Computed values

When CrSi2-type niobium digermanide (relaxed using the r2SCAN functional) is calculated with LAK, the average Fermi velocity is 4.27 ×10⁵ m/s. When the reaction TaNF* + H* → TaN* + HF* on N-terminated ε-TaN(10-11) is calculated with RPBE//rev-vdW-DF2 (remark: a reactant or product has no intact minimum), the transition-state energy relative to the separately adsorbed reactants is 3.75 eV. We ran rev-vdW-DF2//r2SCAN+rVV10 on the removal of one surface atom as ZnF2(g) on fluorinated wurtzite ZnO(0001), with 5.6 bridging F per nm², after adsorbing 0.9 HF per nm² (1.08 nm² cell) (remark: not checked against measurements; a rebuilt layer, which a real surface needn't reach; an upper bound; the polar slab has an unscreened field) and found that its energy cost of removal at the easiest site found, with any ligands abstracted from the surface is 3.74 eV. When the reaction O-TaCl4* + NH3 → O-TaCl3(NH2)* + HCl (co-reactant's ligand exchange; following O-H* + TaCl5 → O-TaCl4* + HCl; the grafted Ta is bonded to one O and one OH of the surface) on OH-terminated α-cristobalite SiO2(101), 4.9 single SiOH/nm² (periodic surface cell, 1.63 nm²) is calculated with transition-state theory on ωB97M-V//r2SCAN+rVV10 (remark: r2SCAN+rVV10 missed its lab check on barriers; the products lie above the transition state), the log10 of the rate coefficient in s⁻¹ for crossing the barrier out of the adsorbed state at 100 °C is -7.5, the log10 of the rate coefficient in s⁻¹ for crossing the barrier out of the adsorbed state at 200 °C is -3.4, the log10 of the rate coefficient in s⁻¹ for crossing the barrier out of the adsorbed state at 300 °C is -0.6 and the log10 of the rate coefficient in s⁻¹ for crossing the barrier out of the adsorbed state at 400 °C is 1.3. When vanadium (V, which isn't a vacancy) on Si's site in beta-Si3N4 [P63/m] (net spin 2 μB at charge -1 and 3 μB at charge -2) is calculated with DD-r2SCAN (remark: such values missed their lab check), the vertical photoluminescence energy for electron capture at charge -1 is 0.61 eV, the vertical electron photoionization energy of the defect in charge state -2 is 2.19 eV, the vertical emission energy for recombination of a valence band hole with the defect in charge state -2 is 4.76 eV and the vertical valence-band-to-defect transition energy, initial charge -1 is 6.34 eV. We ran ωB97M-V without VV10//ωB97X-D3(BJ) on gaseous La(iPr-fmd) (name: (N,N'-diisopropylformamidinato)lanthanum) (remark: a ground state's spin is unsure) and found that its net dipole moment is 2.42 D. We ran rev-vdW-DF2 on the reaction Cu(hfac)2* → Cu(hfac)* + hfac* on Al-terminated θ-CuAl2(001) precovered with 2.7 C2H5 per nm² (1.83 nm² cell, hfac: hexafluoroacetylacetonate) (remark: this method missed its lab check on clean surfaces' barriers; the surface itself rearranges; it may split as it lands; DFT didn't follow the whole path) and found that its forward activation barrier from the adsorbed reactant is 0.35 eV. We ran rev-vdW-DF2 on CH3C(CH)N* dissociation into CH3CN* and CH* on W(110) and found that its r‡(C–C), breaking bond is 1.91 Å, its ν_imag of the transition state (magnitude, slab frozen) is 394 cm-1, its q_Bader(ads) at the TS is -1.95 e and its change in forward activation energy on including zero-point energy is -0.10 eV. We ran PBE0-D3(BJ)//ωB97X-D3(BJ) on the gas-phase dissociative ionization e⁻ + SiCl2(NMe3) → SiCl(NMe3) + Cl⁺ + 2 e⁻ (remark: not checked against measurements) and found that its minimum energy thermochemically required for the reaction at 0 K is 17.35 eV. When O on N's site next to O on N's site in wurtzite AlN [P63mc] (charge -2, atom: Al with 1 O at 1.72 Å, 2 N at 1.90 to 1.91 Å and 1 Al at 2.53 Å, 1.7 Å from the defect) is calculated with r²SCAN (remark: leaves out electrons in basins with no nucleus), the ground-state q_Bader(Al) is 1.97 e and the Bader charge difference Δq of Al (defective minus pristine crystal) is -0.43 e. We ran HSE06 (partly with r2SCAN force constants) + T-matrix and Boltzmann transport on the Be(Ga) defect in rhombohedral ZnInGaO4 (IGZO) [R3m] (ordered host, 1×10²⁰ defects per cm³ in charge state -1, excluding free-carrier scattering) (remark: the same calculation in r2SCAN missed its lab check on dopants that give free carriers; the defect's scattering is probably a little low; the real, disordered material conducts heat much less well) and found that its κ_lat perpendicular to c at 300 K is 23.8 W/m-K and its lattice contribution to the thermal conductivity in the c direction at 300 K is 17.6 W/m-K. We ran HSE06 on the Cr(i) defect in rhombohedral barium metatitanate [R3m] (remark: this charge state isn't settled) and found that its shortest Cr–O separation, defect charge +6 is 1.59 Å, its shortest Cr–O separation, defect charge +5 is 1.58 Å, its shortest Cr–O separation, defect charge +3 is 1.86 Å and its shortest Cr–O separation, defect charge +2 is 1.95 Å.